{"compound": "Nb4Ta3", "space_group": "I4/mmm", "method": "HISS+SOC", "electronic density of states near the Fermi level (within about 0.2 eV) [states/eV per atom]": 1.122}
{"compound": "Al4W3Nb", "space_group": "Pm", "method": "PBEsol", "electronic density of states near the Fermi level (within about 0.2 eV) [states/eV per atom]": 0.541, "Hill shear modulus [GPa]": 30.75, "Hill-averaged Young's modulus [GPa]": 87.41, "Poisson's ratio νH in the Hill approximation": 0.421, "speed of sound (longitudinal, polycrystalline) [km s⁻¹]": 4.728, "isotropic aggregate VS [km s⁻¹]": 1.746}
{"compound": "GaAlZn4Sr2Ge2", "space_group": "Amm2", "method": "PBEsol+D3(BJ)", "electronic density of states near the Fermi level (within about 0.2 eV) [states/eV per atom]": 0.245}
{"compound": "MnP-type nickel germanide", "method": "vdW-DF2", "electronic density of states near the Fermi level (within about 0.2 eV) [states/eV per atom]": 0.330}
{"compound": "NbZn2Si", "space_group": "P4/mmm", "method": "r2SCAN", "electronic density of states near the Fermi level (within about 0.2 eV) [states/eV per atom]": 0.487, "mean Fermi velocity ⟨vF⟩ [10⁵ m/s]": 5.812, "direction-averaged Drude plasma frequency [eV]": 6.444, "ab-plane unscreened plasma frequency [eV]": 6.946, "ωp ∥ c [eV]": 5.298, "orientation-averaged ρλ product [10⁻¹⁶ Ω m²]": 8.644}
{"compound": "beta-cobalt aluminide", "system": "+3% shear strain between [001] and [110]", "method": "r2SCAN", "electronic density of states near the Fermi level (within about 0.2 eV) [states/eV per atom]": 0.398, "mean Fermi velocity ⟨vF⟩ [10⁵ m/s]": 3.123, "elastic strain energy [meV per atom]": 5.070, "shear stress τ [GPa]": 4.872}
{"compound": "Al4Zr5La", "space_group": "P4/mmm", "method": "HSE06", "electronic density of states near the Fermi level (within about 0.2 eV) [states/eV per atom]": 0.621}
{"compound": "Pt3Se4Te2", "space_group": "P3m1", "method": "OFR2", "electronic density of states near the Fermi level (within about 0.2 eV) [states/eV per atom]": 0.309}
{"compound": "L12 Pt3Ag", "space_group": "Pm-3m", "system": "-0.8% uniaxial strain along [001]", "method": "rVV10", "remark": "doubtful", "electronic density of states near the Fermi level (within about 0.2 eV) [states/eV per atom]": 1.000}
{"compound": "ZrPd2", "space_group": "Fddd", "method": "LDA", "electronic density of states near the Fermi level (within about 0.2 eV) [states/eV per atom]": 0.371}
{"compound": "PbCu2Se2Te", "space_group": "Imm2", "method": "r2SCAN-L", "electronic density of states near the Fermi level (within about 0.2 eV) [states/eV per atom]": 0.654}
{"compound": "Ni2Au2AsP", "space_group": "P4mm", "method": "HSE06", "electronic density of states near the Fermi level (within about 0.2 eV) [states/eV per atom]": 0.501}